{"compound": "MgGaAlS4 (magnesium gallium aluminum sulfide)", "space_group": "I-4", "method": "DFT (r2SCAN)", "strongest infrared line [cm-1]": 348, "strongest infrared line's intensity [km/mol]": 949, "total infrared intensity [km/mol]": 2797, "highest polar longitudinal frequency [cm-1]": 490}
{"compound": "orthorhombic lithium indium diselenide", "method": "r²SCAN+rVV10 and r²SCAN", "largest shear thickness coupling k2 [%]": 2.6, "largest clamped film e31f [C/m²]": 0.25, "largest harvesting figure [GPa]": 0.84}
{"compound": "NaMn(SeO4)2", "space_group": "C2/m", "method": "DFT (r2SCAN)", "nearest neighbours (Se–O) [Å]": 1.61, "nearest neighbours (Mn–O) [Å]": 1.87, "nearest neighbours (Na–O) [Å]": 2.37}
{"compound": "Bi3In3S8", "space_group": "R-3m", "method": "r²SCAN+rVV10", "remark": "has imaginary modes", "most imaginary phonon frequency [cm-1]": -43, "highest phonon frequency [cm-1]": 284}
{"compound": "TmVO3 (thulium vanadium oxide)", "space_group": "Pnma", "system": "at 300 kelvin", "method": "r²SCAN+U", "cubic forces at classical thermal displacements percent of harmonic": 15, "four phonon percent of heat carrying phonons scattering": 7, "tunnelling percent of conductivity": 7}
{"compound": "Ag2SnTe2S", "space_group": "Cmc2_1", "system": "CB electrons", "method": "HSE06 + SOC", "Seebeck coefficient at 900 K (doping 1e+18 per cm³) [μV/K]": -240, "Seebeck coefficient at 900 K (doping 1e+19 per cm³) [μV/K]": -214, "Seebeck coefficient at 900 K (doping 1e+20 per cm³) [μV/K]": -127}
{"compound": "intermetallic MgNbOsAl", "space_group": "F-43m", "system": "at 300 kelvin", "method": "DFT (r2SCAN)", "frequency below which heat is carried in 100 nm grains (50%) [cm-1]": 95, "frequency below which heat is carried in 100 nm grains (90%) [cm-1]": 209}
{"compound": "TlHgAsS3", "space_group": "Cmce", "method": "r²SCAN and r²SCAN+rVV10", "electronic permittivity": 7.50, "ionic permittivity": 11.3, "refractive index": 2.74, "birefringence": 0.089, "reflectance below the gap": 0.216, "electronic polarisability [Å³ per formula unit]": 24.6}
{"compound": "Ag2GeSiTe4", "space_group": "Fmm2", "method": "HSE06 + SOC", "undoped conductivity over relaxation time (a, 300 K) [×10¹⁸ per Ω m s]": 0.00061, "undoped conductivity over relaxation time (a, 600 K) [×10¹⁸ per Ω m s]": 0.098, "undoped conductivity over relaxation time (a, 900 K) [×10¹⁸ per Ω m s]": 0.72, "undoped conductivity over relaxation time (b, 300 K) [×10¹⁸ per Ω m s]": 0.00018, "undoped conductivity over relaxation time (b, 600 K) [×10¹⁸ per Ω m s]": 0.029, "undoped conductivity over relaxation time (b, 900 K) [×10¹⁸ per Ω m s]": 0.24}
{"compound": "zirconium digermanide (ZrGe2)", "space_group": "Cmcm", "system": "at 600 kelvin", "method": "DFT (r2SCAN)", "median speed (heat carriers along the worst direction) [km/s]": 2.1, "median lifetime (heat carriers along the worst direction) [ps]": 7.3}
{"compound": "Ba2Zr6BCl17", "space_group": "I4/m", "method": "r²SCAN+rVV10", "mean phonon frequency (Ba) [cm-1]": 65, "mean phonon frequency (Zr) [cm-1]": 196, "mean phonon frequency (B) [cm-1]": 622, "mean phonon frequency (Cl) [cm-1]": 184}
{"compound": "RbSn2Cl5 (rubidium tin chloride)", "space_group": "I4/mcm", "system": "CB electrons", "method": "HSE06 + SOC", "Seebeck coefficient at 300 K (doping 1e+18 per cm³) [μV/K]": -511, "Seebeck coefficient at 300 K (doping 1e+19 per cm³) [μV/K]": -314, "Seebeck coefficient at 300 K (doping 1e+20 per cm³) [μV/K]": -128, "Seebeck coefficient at 300 K (doping 1e+21 per cm³) [μV/K]": -81}